{"compound": "copper scandium tungsten oxide CuScW2O8", "space_group": "C2/c", "method": "DFT-HSE06", "energy of formation [eV per atom]": -2.26}
{"compound": "vanadium rhenium bromide VReBr6", "space_group": "P31m", "method": "r2SCAN+U", "energy of formation [eV per atom]": -0.76}
{"compound": "lithium silver indium telluride LiAgIn2Te4", "space_group": "Pc", "method": "DFT-r2SCAN", "energy of formation [eV per atom]": -0.57}
{"compound": "lutetium silver fluoride LuAgF4", "space_group": "P-1", "method": "DFT-HSE06", "energy of formation [eV per atom]": -3.17}